When KLi2P in R-3m, rhombohedral is calculated with DFT-LDA (remark: doubtful: it includes the strain energy of another functional's geometry), the enthalpy of formation is -0.59 eV atom⁻¹.